DFT results

| crystal | symmetry | system | theory | remark | result |
|---|---|---|---|---|---|
| Pt(110)/BAs(110) interface | - | - | r2SCAN+rVV10 | - | shortest distance across 2.10 Å; interface dipole 0.538 eV |
| Al2Ni2TaSc | No. 36 | partner: sapphire(0001) | r2SCAN | - | work of adhesion to sapphire(0001) by r2SCAN 2.93 J/m²; wetting ratio with sapphire(0001) by r2SCAN 0.81 |
| a-Si0.8Sc0.2O1.63N0.18 in contact with 4H-SiC | - | - | dielectric-dependent PBE0 | a learned potential made the glass | computed insulator gap 7.42 eV |
| Pt2Ge on InAlP2(001) | - | - | r2SCAN | - | interface energy 0.416 J/m² |
| rhombohedral MoS2(0001)/KAgO(101) heterointerface | - | - | r2SCAN+rVV10 with HSE06 band edges | - | valence offset (film less substrate) -0.263 eV; conduction offset (film less substrate) -1.81 eV |
| Fm-3m Pt(111) on R-3c IrF3(0001) | - | - | r2SCAN+rVV10 with HSE06 band edges | this method failed a lab check: a barrier's change between two metals on one substrate | electron barrier 2.30 eV; hole barrier 0.925 eV |
| V2ReCo | P4/mmm | partner: MgO(001) | r2SCAN | - | work of adhesion to MgO(001) by r2SCAN 2.18 J/m²; wetting ratio with MgO(001) by r2SCAN 0.38 |
| W5Si3 on Si(111) | - | - | r2SCAN with HSE06 band edges | - | electron barrier 0.449 eV; hole barrier 0.670 eV |
| Pm-3m Ni3Si(111) on P63/mmc BN(0001) | - | - | r2SCAN+rVV10 with HSE06 band edges | this method failed a lab check: a barrier's change between two metals on one substrate | electron barrier 2.09 eV; hole barrier 3.43 eV |
| Mo(110) on In2O3(110) (bixbyite structure) | - | - | r2SCAN+rVV10 with HSE06 band edges | - | electron barrier -0.493 eV |
| Ga2Ti2O7 | C2/m | - | r2SCAN | - | energy given off on taking up solid Cu 0.00 eV per Cu atom; mass that the first step takes up as Cu 0.0 % |
| CdF2(110)/SiC(110) [F-43m] interface | - | - | r2SCAN+rVV10 | - | work of separation 2.63 J/m²; shortest distance across 1.67 Å; interface dipole -1.99 eV |